| Crystal | Space group | Method | Result |
|---|---|---|---|
| GaZn3Au4La2 | P-4m2 | r2SCAN meta-GGA | bulk modulus 97 GPa |
| Cd2CaK3F9 | P-3m1 | r2SCAN meta-GGA | electrons per atom (filled shells, K 3p) 6.0; band centre from the valence band top (filled shells, K 3p) -11.05 eV; electrons per atom (filled shells, Cd 4d) 9.9; band centre from the valence band top (filled shells, Cd 4d) -4.79 eV; electrons per atom (filled shells, F 2p) 5.8; band centre from the valence band top (filled shells, F 2p) -1.74 eV |